Calculated properties

Compound	Space group	Functional	Remark	Formation energy from the elements [eV/atom]
tetragonal SrCu₂Ga₂	P4/nmm, no. 129	r2SCAN-L	doubtful: it includes the strain energy of another functional's geometry	-0.3